isolated neutral Na–Sr diatomic system, lowest electronic state found, head-on collision, by centre-of-mass energy
functional: scalar-relativistic Hartree-Fock
remark: not checked against measurements
r_min at 1 eV: 2.802 angstrom
r_min at 3 eV: 2.214 angstrom
r_min at 10 eV: 1.674 angstrom
r_min at 30 eV: 1.317 angstrom
r_min at 100 eV: 0.957 angstrom
r_min at 300 eV: 0.702 angstrom

hafnium disilicide [Cmcm, orthorhombic], silicon-on-hafnium antisite defect (SiHf)
functional: RPBE + dilute-defect thermodynamics with r2SCAN vibrations
remark: not checked against measurements
log10 of the equilibrium defect concentration per lattice site at 400 °C in the stoichiometric crystal: -10.0
log10 of the equilibrium defect concentration per lattice site at 400 °C with 0.2 at.% excess Hf: -17.5
log10 of the equilibrium defect concentration per lattice site at 400 °C with 0.2 at.% excess Si: -6.2

isolated neutral Mg–Ge diatomic system, lowest electronic state found, relative to the separate atoms
functional: scalar-relativistic ωB97M-V
remark: not checked against measurements
interatomic potential at 1.1 Å: 42.51 eV
interatomic potential at 1.2 Å: 29.45 eV
interatomic potential at 1.3 Å: 20.89 eV
interatomic potential at 1.4 Å: 15.03 eV
interatomic potential at 1.5 Å: 10.64 eV
interatomic potential at 1.6 Å: 7.352 eV

the bcc Mo(110) / 44.3 O atoms per nm² / bcc W(110) junction, listed from the bottom up, strained by up to 0.3%, close-packed rows parallel
functional: r2SCAN + Landauer transport
remark: this method missed its lab check on sharp joins of pure metals; an idealized interface; a lower structure may exist
specific resistance, ↑ spin channel only: 27.3 fΩ m²
RA_↓: 208 fΩ m²

Al-substituted polar orthorhombic HfO2 with Al on 12.5% of cation sites and 3.12% of the O sites vacant to compensate it, stress-free, one quasi-random Hf28Al4O62 cell
functional: DFT-PBEsol
remark: a more distorted form of the stress-free polar phase is lower
mean static relative permittivity at constant strain: 24.6
static dielectric constant along the long a axis at fixed strain: 19.7
b-axis static k value at fixed strain: 25.5
static dielectric constant parallel to the polarization axis c at constant strain: 28.7

β-silicon nitride, antimony on the silicon site (SbSi), charge -1, Sb relaxed off the site, like an interstitial beside a vacancy, no free-carrier scattering, 1e20 defects/cm³, averaged over directions
functional: HSE06 (partly with r2SCAN force constants) + T-matrix and Boltzmann transport
remark: the same calculation in r2SCAN missed its lab check on dopants that give free carriers; the defect's scattering is probably a little low; this method makes the pure crystal's conductivity far too high
κ_L at 200 K: 84.2 W/(m·K)
κ_L at 400 K: 53.1 W/(m·K)
κ_L at 600 K: 40.4 W/(m·K)

GaI⁺ + O + 2e⁻ channel in electron ionization of gaseous GaOI
functional: ωB97M-V//ωB97X-D3(BJ)
remark: not checked against measurements
thermodynamic energy threshold E_thr at 0 K: 12.13 eV

LiIrIn2 [Fm-3m, cubic]
functional: DFT (r2SCAN)
remark: not checked against measurements
electron-phonon mass enhancement parameter λ: 0.405
transport EPC constant λ_tr: 0.390
ω_log: 10.1 meV

the reaction 4 CoAl(s) + CoH(PF3)4(g) → 4 AlF3(s) + Co2P(s) + 3 CoP(s) + 1/2 H2(g)
functional: RPBE//rev-vdW-DF2
remark: this method missed its lab check, putting depositions too far uphill
electronic energy of reaction: -15.54 eV
ΔG_rxn (200 °C, each gas at 1 bar): -14.29 eV
ΔG_rxn (300 °C, each gas at 1 bar): -14.03 eV
ΔG_rxn (400 °C, each gas at 1 bar): -13.77 eV

the reaction CH3CH(CH3)CH3* → CH3C(CH3)CH3* + H* on Al-terminated RuAl(100)
functional: harmonic transition-state theory on RPBE//rev-vdW-DF2
base-10 logarithm of the per-site reverse rate constant in s⁻¹ at 300 °C and unit coverages: -0.4
log10 of the reactive sticking coefficient at 300 °C: -20.7

the gas-phase reaction MgCp(hmds) → MgCp + hmds, hmds: bis(trimethylsilyl)amido
functional: a collision-limit estimate on CCSD(T)//PBE0-D3(BJ)
remark: not checked against measurements
log10 k_∞ (s⁻¹), upper bound, 200 °C: -25.7
log10 k_∞ (s⁻¹), upper bound, 300 °C: -17.8
log10 k_∞ (s⁻¹), upper bound, 400 °C: -12.3

3C-silicon carbide [F-43m, cubic], carbon self-interstitial (C_{i}), 3C polytype, charge +1, spin 1/2, about D2 symmetry, nucleus: C with 4 Si at 1.86 to 1.89 Å, 5.76 Å from the atom with the most spin, mean of 4 alike
functional: r2SCAN on HSE06 geometries
remark: in a test radical the isotropic part was over 25% off the all-electron value
¹³C Fermi contact term a: 4.32 MHz
b(¹³C) (where A∥ = a + 2b): 0.43 MHz

rhombohedral molybdenum disulfide, sodium on the molybdenum site (NaMo)
functional: DD-RSH-CAM
charge-state transition level (0/−) referenced to the VBM: 0.11 eV
charge-state transition level (0/−) under the CBM: 1.28 eV
charge-state transition level (−/2−) referenced to the VBM: 0.76 eV
charge-state transition level (−/2−) under the CBM: 0.62 eV

breakdown of CH3C(CH)O already adsorbed on iridium (211) into CH3CO* and CH*
functional: harmonic transition-state theory on RPBE//rev-vdW-DF2
decadic logarithm of the forward rate coefficient in s⁻¹ at 200 °C: 1.4
decadic logarithm of the forward rate coefficient in s⁻¹ at 300 °C: 3.4
decadic logarithm of the forward rate coefficient in s⁻¹ at 400 °C: 4.7
base-10 logarithm of the per-site reverse rate constant in s⁻¹ at 300 °C and unit coverages: -2.0

zinc-blende GaAs [F-43m], Cu on Ga's site next to a vacancy of As, in its lowest form at each charge
functional: hybrid DFT (HSE06)
Fermi level above E_V at which the stable charge state changes between +1 and -1, for a hydrostatic volume change of -1.5%: 0.459 eV
Fermi level above E_V at which the stable charge state changes between +1 and -1, for a hydrostatic volume change of +1.5%: 0.651 eV
ε(+1/-1) − E_VBM at -2% (001) biaxial strain, lowest-energy orientation: 0.263 eV
ε(+1/-1) − E_VBM at +2% (001) biaxial strain, lowest-energy orientation: 0.534 eV
defect level E(+1/-1) − E_v in the most stable orientation, uniaxially stressed along [110] to -1% strain: 0.435 eV
defect level E(+1/-1) − E_v in the most stable orientation, uniaxially stressed along [110] to +1% strain: 0.556 eV

fluorinated β-phase Ga2O3(010) with 11.6 F per square nanometre, ligand transfer F* + AlCl(CH3)2 → Cl* + AlF(CH3)2, which hands Cl to a top Ga atom (originally bonded to 3 F and 2 O; already with 1 Cl in place of as many F), 1.37 nm² cell
functional: ωB97M-V//r2SCAN+rVV10
remark: not checked against measurements; other bonds change too; the surface is metastable, as it has a lower form
E(adsorbed products) − E(separated reactants): -2.00 eV